Calculated properties

With LDA, we obtain for a neutral niobium-site vacancy (V_Nb) in HfN₂Nb in #51 (periodic cell with 32 atoms) a DOS near EF (about ±0.4 eV) of 0.390 states/eV per atom.

With GGA-PBE, we obtain for AlInP₂ in #115 a volume per atom of 23.4 Å³ per atom.